Simulation summary

According to optB88-vdW//rev-vdW-DF2, CCCCC(ads) → CCCC(ads) + C(ads) on Ir(111) (remark: the same calculation in rev-vdW-DF2 missed its lab check) has an activation barrier relative to the adsorbed reactant of 1.48 eV. According to RPBE//rev-vdW-DF2, CH4(ads) → CH3(ads) + H(ads) on Al-terminated Al3Ta(110) has an activation barrier relative to the adsorbed reactant of 1.83 eV and a transition-state energy relative to the gas-phase reactant of 1.88 eV. At the RPBE//rev-vdW-DF2 level, the reaction Mo(C6H6)* → Mo* + C6H6* on Si-terminated hexagonal MoSi2(10-11) (remark: the saddle has no imaginary mode on a rigid slab; a much lower path may exist; DFT didn't follow the whole path) shows an activation barrier relative to the adsorbed reactant of 2.88 eV. At the r2SCAN+rVV10//rev-vdW-DF2 level, *Al(N(CH3)2)3Cl → *Al(N(CH3)2)3 + *Cl over θ-CuAl2(001) (Al-terminated) (remark: the same calculation in rev-vdW-DF2 missed its lab check) shows an activation barrier relative to the adsorbed reactant of 1.06 eV. At the r2SCAN+rVV10//rev-vdW-DF2 level, Al(CH3)* dissociation into Al* and CH3* on Co(0001) (remark: the same calculation in rev-vdW-DF2 missed its lab check) shows an activation barrier relative to the adsorbed reactant of 1.24 eV. According to rev-vdW-DF2, the dissociation of SiBr3Cl* into SiBr3* and Cl* on the Si-terminated TiSi(210) surface (lattice parameters b < c < a) (remark: this method missed its lab check; the path may rise further; only an estimate, as no saddle converged) has an activation barrier relative to the adsorbed reactant of 0.18 eV and a transition-state energy relative to the gas-phase reactant of -0.57 eV. According to rev-vdW-DF2, BO* → B* + O* on the Si-terminated PtSi(011) surface (b < a < c setting) (remark: this method missed its lab check) has an activation barrier relative to the adsorbed reactant of 2.53 eV. According to r2SCAN+rVV10//rev-vdW-DF2, the HF(a) → F(a) + H(a) dissociation step on the Si/Ti-terminated Ti5Si3(0001) facet (remark: the same calculation in rev-vdW-DF2 missed its lab check; run without spin, with rev-vdW-DF2's change with spin added; the program warned about an electronic state) has an activation barrier relative to the adsorbed reactant of 0.03 eV and a transition-state energy relative to the gas-phase reactant of -0.60 eV. According to RPBE//rev-vdW-DF2, SiH2I2(ads) → SiHI2(ads) + H(ads) on Si-terminated CoSi2(111) (remark: the saddle is mainly another motion than the bond's breaking; the reactant is unbound in this method, so this means little) has an activation barrier relative to the adsorbed reactant of 0.25 eV. At the rev-vdW-DF2 level, cyclo[CH2CH2CH2CHCHCH]* → chd* + H* on W(110) (chd: 1,3-cyclohexadiene) (remark: this method missed its lab check) shows an activation barrier relative to the adsorbed reactant of 0.26 eV. According to r2SCAN+rVV10//rev-vdW-DF2, Si3H8(a) → SiH3SiH2(a) + SiH3(a) at the Si-terminated WSi2(112) surface, tetragonal polymorph (remark: the same calculation in rev-vdW-DF2 missed its lab check) has an activation barrier relative to the adsorbed reactant of 0.44 eV and a transition-state energy relative to the gas-phase reactant of -0.08 eV. According to optB88-vdW//rev-vdW-DF2, the reaction Ti(N(CH3)2)2N* → Ti(N(CH3)2)N* + N(CH3)2* on N/Ti-terminated TiN(100) (remark: the same calculation in rev-vdW-DF2 missed its lab check) has an activation barrier relative to the adsorbed reactant of 1.91 eV. At the RPBE//rev-vdW-DF2 level, the reaction Mo(N(CH3)2)(NH3)* → Mo(N(CH3)2)* + NH3* on Mo/N-terminated β-Mo2N(001) shows an activation barrier relative to the adsorbed reactant of 0.84 eV. At the r2SCAN+rVV10//rev-vdW-DF2 level, TaNF2* → TaNF* + F* on the N-terminated ε-TaN(10-11) surface (remark: the same calculation in rev-vdW-DF2 missed its lab check) shows an activation barrier relative to the adsorbed reactant of 0.68 eV. At the optB88-vdW//rev-vdW-DF2 level, the reaction RhF5* → RhF4* + F* on Al/Rh-terminated RhAl(110) (remark: the same calculation in rev-vdW-DF2 missed its lab check) shows an activation barrier relative to the adsorbed reactant of 0.02 eV. At the RPBE//rev-vdW-DF2 level, the reaction MoCl5* → MoCl4* + Cl* on Mo(110) precovered with 14.3 Zn per nm² (1.12 nm² cell) shows an activation barrier relative to the adsorbed reactant of 0.22 eV and a transition-state energy relative to the gas-phase reactant of -1.06 eV. According to r2SCAN+rVV10//rev-vdW-DF2, the reaction CH2CH2OH* → CH2CHOH* + H* on Pt(111) (remark: the same calculation in rev-vdW-DF2 missed its lab check) has an activation barrier relative to the adsorbed reactant of 0.52 eV. At the rev-vdW-DF2 level, the reaction Al(CH3CH(CH2)CH3)(EtCp)* → Al(CH3CH(CH2)CH3)* + (EtCp)* on Al-terminated RuAl(100) (remark: this method missed its lab check) shows an activation barrier relative to the adsorbed reactant of 0.92 eV. According to r2SCAN+rVV10//rev-vdW-DF2, the bond-breaking step that turns adsorbed AlH2Cl into adsorbed AlHCl plus hydrogen adatom on Al/Ni-terminated NiAl(110) (remark: the same calculation in rev-vdW-DF2 missed its lab check; the top lies below the separated reactants or products) has an activation barrier relative to the adsorbed reactant of -0.04 eV and a transition-state energy relative to the gas-phase reactant of -2.42 eV. At the RPBE//rev-vdW-DF2 level, the reaction SiHF* → SiF* + H* on Si-terminated NiSi2(111) shows an activation barrier relative to the adsorbed reactant of 0.44 eV. According to rev-vdW-DF2, the dissociation of adsorbed MoO into adsorbed Mo and O on Si-terminated Mo3Si(110) (remark: this method missed its lab check; the saddle has no imaginary mode on a rigid slab) has an activation barrier relative to the adsorbed reactant of 0.93 eV. At the rev-vdW-DF2 level, the reaction Zn(C2H5)2Cl* → Zn(C2H5)Cl* + C2H5* on Ru(0001) (remark: this method missed its lab check; a reactant or product has no intact minimum; further bonds break past the saddle) shows an activation barrier relative to the adsorbed reactant of 0.06 eV. At the rev-vdW-DF2 level, the dissociation of adsorbed CHC into adsorbed C2 and H on Co/Si-terminated CoSi(100) at a preadsorbed Si coverage of 13.7 nm⁻² (1.17 nm² cell) (remark: this method missed its lab check on clean surfaces' barriers) shows an activation barrier relative to the adsorbed reactant of 1.87 eV and a change in apparent activation energy relative to the clean surface, both measured from the gas phase of 0.88 eV. According to r2SCAN+rVV10//rev-vdW-DF2, the elementary step CH2CHCH* + * → C2H2* + CH2* on Cu(111) (remark: the same calculation in rev-vdW-DF2 missed its lab check) has an activation barrier relative to the adsorbed reactant of 1.47 eV.